Simulation summary

a-O62.5Al25Hf12.5, Hf-site Cu (Cu_Hf), ⟨…⟩ over sites
functional: hybrid DFT (HSE06)
remark: this method failed its lab check; a learned potential made the glass
effective correlation energy U (charge -2): 2.26 eV